Calculations on tetragonal LaNbO4 in P-4m2 with DFT (PBE) yield an E_form of -2.74 eV per atom.
Calculations on tetragonal IrCuAl4 in P4/mmm with DFT (PBEsol) yield an E_form of -0.34 eV per atom.
With SCAN, we obtain for cubic perovskite BaPbO3 (remark: doubtful: it includes the strain energy of another functional's geometry) an E_form of -1.91 eV per atom.
Calculations on orthorhombic Ti4CN3 in Pmmm with DFT (PBEsol) yield an E_form of -1.72 eV per atom.